Calculated properties

Crystal & Symmetry & Case & Functional & Remark & Result \\
\hline
Al$_3$In$_2$P$_4$Sb & R3m & (11$\bar{2}$0) facet, 6.1 Å film & sX-LDA & - & calculated VBM–CBM gap 0.54 eV \\
Ni$_5$Pt$_7$ & P2/m & V$_{\mathrm{Ni}}^{×}$ center (next to 6 Ni and 6 Pt), 24-atom cell & PBEsol & doubtful: it relaxed to a cell whose proportions differ from the given one's by over 8% & DOS within ~0.4 eV of E$_F$ 1.501 states/eV per atom; electron spin polarization in an energy window around E$_F$ -29.54 %; M$_{tot}$ per cell 9.385 Bohr magnetons; largest local magnetic moment (spin contribution) 0.716 Bohr magnetons \\